Calculated properties

Formula  Space group  Case  Theory  Remark  Result
LaIrAuGa2 (100) surface  #129  4.3-Å-thick slab  vdW-DF-C09  -  density of states within about 0.2 eV of the Fermi energy 0.469 states/eV per atom
NbWS3Se  -  isolated sheet  HSEsol+SOC  doubtful  vacuum work function 6.2 eV